Simulation summary

Q: What does ωB97M-V/SMD//B3LYP-D4 give for the first transition state in the aqueous cleavage of the Sc-O bond of Sc(OH)2(H2O)-OSc(OH)2(H2O) (a cluster model of Sc2O3) by H3PO4 (3 further explicit waters, etchant at 1 mol/L, a path on which the metal first binds the new group; at this point: Sc-O forms)?
A: The Sc-O Wiberg bond order (forming bond) is 0.10.

Task: estimate the ωB97M-V/SMD//B3LYP-D4 result for the first intermediate in the aqueous cleavage of the Sc-O bond of Sc(OH)2(H2O)-OSi(OH)3 (a cluster model of a silicate of Sc) by HF with H3O⁺ (3 further explicit waters, etchant at 1 mol/L, its parts already together, a path on which the metal first binds the new group; at this point: with the bond whole and a new group other than water on the metal).
Answer: Sc-O Wiberg bond order (bond to the leaving group) 0.69, intrinsic atomic orbital charge on the central Sc 1.42 e, intrinsic atomic orbital charge on the leaving O -0.98 e and Sc-F Wiberg bond order (new bond) 0.67